Ca3BeN2O (P4/mmm)
functional: LDA (VWN)
calculated band-gap energy: 1.25 eV

VNi8 (I4/mmm)
functional: LDA (VWN)
calculated band-gap energy: 0.00 eV

Mo2VReS8 (Imm2)
functional: HISS+SOC
calculated band-gap energy: 1.02 eV

CuFeBr2I2 (P1), -1% equibiaxial strain in (001)
functional: GW (G0W0@r2SCAN)
calculated band-gap energy: 1.89 eV

Ga3AlN3P (R3m), -1% equibiaxial strain in (0001)
functional: evGW@r2SCAN
calculated band-gap energy: 1.09 eV

Zr4FeIr3 (I4/mmm)
functional: hybrid DFT (HSE06)
calculated band-gap energy: 0.00 eV

LaPdInGa2 (Imm2), +3% equibiaxial strain in (100)
functional: GAM
calculated band-gap energy: 0.00 eV

Sc3GaSe3S3 (R3), constrained to the Sc3InSe3S3 lattice
functional: DFT (r2SCAN)
calculated band-gap energy: 1.13 eV